PBEsol ΔSCF on r2SCAN+rVV10 geometries predicts that a C atom (bonded to O and Co, and to Ir of the surface; one of 2 alike) of intact adsorbed dicobalt hexacarbonyl tert-butylacetylene on Ir(111)-(2×2)-O (θ = 1/4, fcc sites) (coverage 0.98 × 10¹⁴ cm⁻²) (remark: not checked against measurements; at best metastable, as a reacted form is lower) has a core-level C 1s binding-energy shift (relative to C bonded to O and Co in gaseous CCTBA, a mean over 6 such atoms, after adding the adsorbate-free surface's work function) of -1.69 eV.

DD-PBE0 predicts that F on O's site in amorphous In2O3 (at an O site originally bonded to In at 2.15 Å, In at 2.17 Å, In at 2.20 Å, In at 2.33 Å) (remark: a learned potential made the glass; not checked against measurements; one site in one model) has a Fermi level, counted upwards from the conduction band minimum, at which the ion takes two electrons and parts into a neutral O vacancy and a distant ion (charge +1) of 0.63 eV.

RPBE predicts that the Si-terminated CoSi₂(111)/Ru(0001) coincidence interface containing interstitial F (interfacial solute density of one atom per 0.86 nm², 7:13 surface cells in coincidence at 5.2°, ruthenium layer strained by 2% and 2%) (remark: not checked against measurements; an idealized interface, with no sites tried inside the Ru) has a segregation energy from its most stable form, which pushes one Co off its site into an interstice, in bulk CoSi2 (negative if bound) (most stable site) of -0.51 eV.

optB88-vdW//rev-vdW-DF2 predicts that MoCl₅ adsorbed on the Cl-precovered (6.5 nm⁻²), Si-terminated (112) surface of tetragonal MoSi₂ (1.24 nm² surface supercell) (remark: the same calculation in rev-vdW-DF2 missed its lab check on clean surfaces; the surface itself rearranges; the layer rearranges into a higher form than its reference, and a lower one may exist; an adsorbed state may be short-lived; may include a further rebuilding of the surface) has an adsorption energy, with more negative values meaning stronger binding of -1.35 eV.

G0W0@ωB97X-D3(BJ)//ωB97X-D3(BJ) gives gaseous SeCl(SMe) (name: chloro(methanethiolato)selenium) (remark: not checked against measurements) a binding energy of the occupied level numbered 10 from the HOMO, degenerate sets counted once of 22.5 eV, a binding energy of the occupied level numbered 11 from the HOMO, degenerate sets counted once of 24.8 eV and a binding energy of the occupied level numbered 12 from the HOMO, degenerate sets counted once of 26.0 eV.

r2SCAN+rVV10 predicts that ZrCl₄ on Pt(111) bearing a (2×2) quarter layer of O at fcc sites (undissociated, 0.94 molecules/nm²) (remark: a bond of the surface opens) has a deformation energy of the substrate of 2.47 eV, an adsorbate distortion energy of 2.24 eV, a ΔE_int of the deformed adsorbate and slab of -6.89 eV, an adsorption energy contribution from nonlocal vdW correlation of -0.78 eV, a ΔE_ZPE on adsorption of 0.03 eV and a largest harmonic wavenumber of the adsorbed species of 705 cm⁻¹.

rev-vdW-DF2 gives the band of the torsion of OH bonded to Si (mixed with the bend of OH bonded to Ru; the higher in wavenumber of 2 such; one mode per cell) at the reacting site after the step O-Ru(C5H5)(CO)2* + H2O → O-Ru(OH)(CO)2* + CpH (earlier: RuCpEt(CO)2 binds at O-H and loses Et as C2H6) on low-cristobalite SiO₂(101) (single-silanol coverage: 4.9 nm⁻²) (1.6 nm² supercell) (remark: not checked against measurements; the product may have lower forms) an IR intensity per cell from the dynamic dipole normal to the surface of 13 km/mol.

PBE0-D3(BJ)/SMD//B3LYP-D4 predicts that the Si-C bond-breaking step in wet etching of low-k OSG (modeled by the Si(OH)₃-CH₃ cluster) by aqueous F⁻ (4 extra explicit water molecules, etchant 1 M, non-lowest alternative pathway, dissociative route) (remark: this method missed its lab check; rough, as a constrained structure stands in for a saddle) has a Gibbs free energy barrier at 25 °C (largest rise from the reactants or any preceding minimum) of 186.5 kJ/mol.

r2SCAN meta-GGA predicts that the •Si≡Si3 defect near the Al₂O₃/Si(001) interface (0.9 Å into the Si from interface 1, the upper (001) face of Si against Al2O3, total charge 0, reaction: Si• + H2 → Si-H + H) (remark: one path at one site in one model; the bonds that change differ from those named; the same calculation in HSE06 missed its lab check) has a ΔE(∞), reactants and products each at infinite separation of 1.51 eV.

r2SCAN ΔSCF on r2SCAN+rVV10 geometries predicts that an F atom (bonded to W; F-W 1.87 Å) of intact adsorbed WF6 on adsorbate-free W (110) facet (coverage 0.88 × 10¹⁴ cm⁻²) (remark: not checked against measurements; at best metastable, as a reacted form is lower) has a F 1s BE shift, initial-state part (adsorbate-free surface WF added, reference: F bonded to W in gas-phase WF₆) of -2.07 eV.

LAK on r2SCAN geometries predicts that Cd-doped 4H-SiC (P6₃mc, 3.0×10²¹ cm⁻³, 6.25% of Si sites substituted) (r2SCAN cell dimensions of the dopant-free crystal, periodic neutral dopants, h site 4-fold coordinated by C, local point group 3m, spin-orbit effects excluded) (remark: not checked against measurements; another form is close in energy, and other methods may prefer it; the valence band edge is ill-defined) has a calculated mean energy of the lowest majority-spin impurity band in the gap above the valence band edge of 0.36 eV, a calculated minimum energy of the lowest spin-majority impurity band in the band gap, measured from the valence band maximum of 0.08 eV, a calculated lowest majority-spin in-gap IB top above the VBM of 1.03 eV, an occupancy of the lowest majority-spin impurity band in the band gap of 82 %, a cadmium share of the lowest majority-spin impurity-derived band in the band gap of 21 % and a fraction on the neighbours of Cd of the lowest majority-spin impurity band in the gap of 46 %.

HSE06 hybrid DFT gives hafnium at a substitutional site in C (space group Fd3̄m, #227) (ground-state configuration in each charge state) a shift of the defect formation energy on -1.5% hydrostatic volume change, q = -1, Fermi level pinned at the valence band maximum of 728 meV, a shift of the defect formation energy on +1.5% hydrostatic volume change, q = -1, Fermi level pinned at the valence band maximum of -714 meV, a change in defect formation energy at -2% biaxial strain in the (001) plane, most favorable orientation, charge state -1, Fermi level at the VBM of 1346 meV, a change in defect formation energy at +2% biaxial strain in the (001) plane, most favorable orientation, charge state -1, Fermi level at the VBM of -2104 meV, a change in defect formation energy at -1% strain under uniaxial stress along [110] for charge state -1, most favorable orientation, Fermi level at the VBM of 297 meV and a change in defect formation energy at +1% strain under uniaxial stress along [110] for charge state -1, most favorable orientation, Fermi level at the VBM of -524 meV.